Simulation summary

PBEsol predicts that HgSnN2 (R3m) (under uniaxial strain of +2.4% in the [11-20] direction, other dimensions fixed) has a mean distance to the nearest neighbour of 2.117 Å, a shortest distance from N to its first shell of neighbours of 2.034 Å and a longest distance from N to its first shell of neighbours of 2.404 Å.
LDA predicts that Ge5Si2C (P3m1) ((0001) in-plane biaxial strain of +1%, no out-of-plane cell relaxation) has a mean distance to the nearest neighbour of 2.228 Å, a shortest distance from Ge to its first shell of neighbours of 2.264 Å and a longest distance from Ge to its first shell of neighbours of 2.452 Å.
PBE predicts that Al2PSb (R3m) (sheared by +3.6% between the [1-100] and [11-20] axes) has a mean distance to the nearest neighbour of 2.460 Å, a shortest distance from P to its first shell of neighbours of 2.387 Å and a longest distance from P to its first shell of neighbours of 2.513 Å.
LDA predicts that BiInO2Te (I4mm) (fixed BiInO2Se cell) has a mean distance to the nearest neighbour of 2.380 Å and a mean distance from the Te site to its 21 nearest neighbours of 3.483 Å.
r2SCAN predicts that Cr2GeO4F2 (Pnma) (fixed V2GeO4F2 cell) has a mean distance to the nearest neighbour of 1.839 Å and a mean distance from the Cr site to its 6 nearest neighbours of 1.966 Å.
r2SCAN gives ZrVN2 (R-3m) (on the lattice of ZrTiN2) a mean distance to the nearest neighbour of 2.190 Å and a mean distance from the V site to its 6 nearest neighbours of 2.167 Å.
PBE gives LaNbO4 (lanthanum niobate) (P2/c) (fixed YNbO4 cell) a mean distance to the nearest neighbour of 1.966 Å and a mean distance from the La site to its 8 nearest neighbours of 2.405 Å.
PBEsol gives Pb2HfZrO6 (I4/m) (fixed Pb2HfTiO6 cell) a mean distance to the nearest neighbour of 2.127 Å and a mean distance from the Zr site to its 6 nearest neighbours of 2.046 Å.
PBE predicts that Au4PbBi (F-43m) (+1.6% biaxial strain in the (001) plane, other dimensions held) has a mean distance to the nearest neighbour of 3.054 Å, a shortest distance from Au to its first shell of neighbours of 2.893 Å and a longest distance from Au to its first shell of neighbours of 2.918 Å.
PBE gives GaSb (Pmmn) (on the lattice of AlSb) a mean distance to the nearest neighbour of 2.870 Å and a mean distance from the Ga site to its 6 nearest neighbours of 2.903 Å.
LDA gives ScN (P63mc) (on the lattice of InN) a mean distance to the nearest neighbour of 2.129 Å and a mean distance from the Sc site to its 4 nearest neighbours of 2.141 Å.
PBEsol predicts that K5CuSb2 (R-3m) ((0001) in-plane biaxial strain of +2.4%, no out-of-plane cell relaxation) has a mean distance to the nearest neighbour of 3.185 Å, a shortest distance from Cu to its first shell of neighbours of 2.471 Å and a longest distance from Cu to its first shell of neighbours of 2.471 Å.